Computed values

DFT (r2SCAN) run on chlorine on the Ni sublattice at the Σ3 (112)[1-10] symmetric tilt grain boundary in NiAl with the CsCl structure, GB solute coverage = 1.24 atoms nm⁻² finished: shortest Cl-Ni distance = 2.20 Å, shortest Cl-Al distance = 2.45 Å, expansion normal to the boundary, relative to the clean one = 0.08 Å
RPBE run on cubic nickel (Fm-3m), vacancy-trapped chlorine, ferromagnetic phase, 12 Ni in the first coordination shell of Cl finished: shortest Cl-Ni distance = 2.34 Å, distance of Cl from the nearest ideal Ni site (a vacated one) = 0.38 Å